Computed values

Within HSE06, RbAg₂AuSe₂ [C2/m, #12] is found to have a computed Eg of 2.51 eV. Within LDA, a neutral Ca vacancy in CaY2AlO [P4/mmm] (30-atom cell) is found to have an electronic DOS in a window of about ±0.4 eV centered on the Fermi energy of 0.416 states/eV per atom.